First-principles data

Ga2Se2Te (I41md), +0.5% [001] uniaxial strain by r2SCAN -> calculated direct band gap 2.182 eV